## monoclinic HfO2 [P21/c], Mo on Hf's site, charge -3, spin 1/2, about C1 symmetry, nucleus: Hf with 7 O at 1.99 to 2.41 Å and 1 Mo at 2.74 Å, 2.74 Å from the atom with the most spin
PBEsol on HSE06 geometries results
remark: hardly checked against measurements for such a metal; this charge is never the stable one; the isotropic part lacks core polarization
A_iso(¹⁷⁷Hf): -13.6 MHz
¹⁷⁷Hf dipolar HFC A_dip (A∥ = A_iso + 2A_dip): -0.45 MHz